Computed values

Crystal, Space group, Case, Method, Frequency below which heat is carried in 100 nm grains (50%) [cm-1], Frequency below which heat is carried in 100 nm grains (90%) [cm-1]
InOBr, Pmmn, at 600 K, r2SCAN+rVV10, 82, 370
Tl3AsO4, P63, at 300 K, r2SCAN, 20, 135